First-principles data

amorphous InGaZnO4 (a-InGaZnO4), Ga atom (bonded to 4 O; 3.49 Å from the defect) at an O vacancy (charge 0; the missing O was bonded to 1 In and 3 Zn; nearest metals In at 1.6 Å, Zn at 1.8 Å, Zn at 2.2 Å, Zn at 2.6 Å and In at 3.2 Å) / r²SCAN (remark: not checked against measurements; a learned potential made the glass; with the core hole its sign may differ) / initial-state Ga 1s binding-energy shift (relative to its element's mean in the defect-free film): -0.32 eV / initial-state Ga 1s binding-energy shift (relative to the same atom without the defect): 0.10 eV